Calculated properties

Compound  Space group  Case  Method  Result
orthorhombic BeSiN<sub>2</sub>  -  -1.6% uniaxial strain along [010]  PET-OMAD-S (machine-learned potential)  energy relative to the unstrained cell 2.800 meV/atom; uniaxial stress, positive in tension -6.817 GPa
CdZnSSe  P63mc  +1% biaxial strain in the (10-10) plane  PBEsol  energy relative to the unstrained cell 1.307 meV/atom; mean in-plane stress, positive in tension 0.978 GPa